formula	symmetry	functional	dNN(Cu–I) [Å]	dNN(Li–I) [Å]
LiCuI2	I-42d	r2SCAN+rVV10	2.60	2.73